DFT results

Within PET-OMat-S (machine-learned potential), Pt<sub>5</sub>NiGeSi<sub>2</sub> [Amm2, No. 38] is found to have an energy of formation of -0.50 eV/atom.
Ru<sub>4</sub>Rh<sub>5</sub> [I4/mmm, No. 139] was studied in optB88-vdW (remark: doubtful: it includes the strain energy of another functional's geometry), where its energy of formation equals 0.03 eV/atom.
InGa3Sb4 [Pm-3m] was studied in SevenNet-0 (machine-learned potential), where its energy of formation equals 0.02 eV/atom.
Within r2SCAN, Pt<sub>3</sub>PdNi<sub>2</sub>Si<sub>6</sub> [Pmm2, No. 25] is found to have an energy of formation of -0.48 eV/atom.
Ba<sub>3</sub>Au<sub>2</sub>Ge<sub>4</sub> [C2/m, No. 12] was studied in r²SCAN+SOC (remark: doubtful: it includes the strain energy of another functional's geometry), where its energy of formation equals -0.73 eV/atom.
In<sub>5</sub>AlAsP<sub>5</sub> [R3, No. 146] was studied in r2SCAN, where its energy of formation equals -0.42 eV/atom.
Within WC, LiBa<sub>2</sub>Sr<sub>2</sub>Bi<sub>3</sub>O<sub>12</sub> [Fmmm, No. 69] (remark: doubtful: it includes the strain energy of another functional's geometry) is found to have an energy of formation of -1.82 eV/atom.
Within BEEF-vdW, Ca<sub>8</sub>Ga<sub>2</sub>Si [C2/m, No. 12] (remark: doubtful: it includes the strain energy of another functional's geometry) is found to have an energy of formation of -0.28 eV/atom.